Calculated properties

Ta3Cr8Al (space group #156) by r2SCAN meta-GGA => interband ε2 (3 eV) 25, interband ε2 (5 eV) 12
KMnPuCl6 (space group #163) by r2SCAN+U+rVV10 => nearest neighbours (Mn–Cl) 2.55 Å, nearest neighbours (Pu–Cl) 2.73 Å, nearest neighbours (K–Cl) 3.08 Å
Rb3VBr6 (space group P21/c) by r2SCAN+U+rVV10 => electron mass (at 18° from the normal to the bc plane) 21 m_e, electron mass (along b) 33 m_e
NaTaSiO5 (space group #15) by r2SCAN shifted to the HSE06 gap => refractive index at 589 nm (nearly perpendicular to the bc plane) 1.82, refractive index at 589 nm (along b) 1.83, refractive index at 589 nm (at 3° from c) 1.93
Cs2Pb2TeSe2 (space group #12) by r2SCAN+rVV10 => electron mass (along b) 0.24 m_e, electron mass (at 5° from the normal to the bc plane) 0.44 m_e, electron mass (at 5° from c) 2.4 m_e
dimethylammonium copper trichloride (space group #15) by r2SCAN+rVV10 => gap slope with pressure -1.4 meV/GPa, calculated gap slope with log volume 0.02 eV, calculated least direct gap slope with log volume 0.04 eV, log moment slope with log volume 0.02, hydrostatic bulk modulus 14.3 GPa
C12H10Ho2O16 (space group #2) by r2SCAN+rVV10 => electron density of states mass 5.8 m_e, effective density of conduction states at 300 K 3.5e+20 per cm³, distance to the next conduction band 0.15 eV, hole mass 4.8 m_e, hole density of states mass 6.6 m_e, effective density of valence states at 300 K 4.2e+20 per cm³
FeRuRhGe (space group F-43m) by r2SCAN meta-GGA => electrons per atom (filled shells, Ge 4s) 1.3, band centre from the Fermi level (filled shells, Ge 4s) -10.59 eV, electrons per atom (filled shells, Ge 4p) 2.9, band centre from the Fermi level (filled shells, Ge 4p) -5.26 eV
Péligot's salt (KCrO3Cl) by r2SCAN meta-GGA => distance to the next valence band 0.00 eV
K3PaTe4 (space group Cmmm) by HSE06 hybrid DFT => calculated least direct gap 1.85 eV, calculated band gap with spin-orbit coupling 1.37 eV, calculated least direct gap with spin-orbit coupling 1.68 eV
MgAg8Ga2 (space group #12) by r2SCAN meta-GGA => quadrupole coupling size (Ga) 9.42 MHz, highest NQR line (Ga) 4.79 MHz
Tl3CrNp2S6 (space group #12) by HSE06 hybrid DFT => calculated band gap 0.89 eV
In2TiO3 (space group Pnma) by r2SCAN+U => formation energy -2.07 eV per atom
SrPd5Ge3 (space group #63) by r2SCAN meta-GGA => unscreened plasma energy of free electrons 3.32 eV, least unscreened plasma energy over polarisations 2.89 eV, lowest plasmon 13.29 eV, plasmonic quality −ε1/ε2 at 633 nm 0.29, sunlight absorbed by an opaque piece 39 %, daylight through a 10 nm film 29 %
Ni3Rh3Ga2 (space group #47) by r2SCAN meta-GGA => volume 12.6 Å³ per atom
Sr4Nb2O9 (space group #1) by r2SCAN meta-GGA => electron density of states mass 1.7 m_e, effective density of conduction states at 300 K 5.5e+19 per cm³, distance to the next conduction band 0.09 eV, hole mass 4.7 m_e, hole density of states mass 5.3 m_e, effective density of valence states at 300 K 3e+20 per cm³
Ag2PbHgBr6 (space group #146) by r2SCAN+rVV10 => electron effective mass 1.30 electron masses
La6Sb2As3Se (space group #12) by r2SCAN+rVV10 => states at the Fermi level per eV per atom of its element (La 5d) 0.33, states at the Fermi level per eV per atom of its element (La 4f) 0.042, states at the Fermi level per eV per atom of its element (Sb 5s) 0.001, states at the Fermi level per eV per atom of its element (Sb 5p) 0.073, states at the Fermi level per eV per atom of its element (As 4s) 0.001, states at the Fermi level per eV per atom of its element (As 4p) 0.050
As3P (space group #63) by r2SCAN meta-GGA => electrons per atom (filled shells, As 4s) 1.8, band centre from the Fermi level (filled shells, As 4s) -11.15 eV, electrons per atom (filled shells, As 4p) 3.2, band centre from the Fermi level (filled shells, As 4p) -4.28 eV, electrons per atom (filled shells, P 3p) 3.3, band centre from the Fermi level (filled shells, P 3p) -4.21 eV
Ba7PdAu4 (space group Cm) by r2SCAN meta-GGA => shear modulus 9.7 GPa, Young's modulus 25.6 GPa, Poisson ratio 0.32, density 6.45 g/cm³, hydrostatic bulk modulus 23.1 GPa, universal anisotropy index 0.48
IrAu2Zn8 (space group #71) by r2SCAN meta-GGA => reflectance (450 nm) 56 %, reflectance (550 nm) 56 %, reflectance (633 nm) 60 %, reflectance (650 nm) 64 %
MgZn6Ga6 (space group #191) by r2SCAN meta-GGA => quadrupole coupling size (Zn) 6.17 MHz, highest NQR line (Zn) 1.69 MHz
Na2MnCl6 (space group #148) by r2SCAN+U+rVV10 => magnetisation 0.17 T
europium hafnate pyrochlore by r2SCAN meta-GGA => elastic constant (C11) 301 GPa, elastic constant (C12) 104 GPa, elastic constant (C44) 95.6 GPa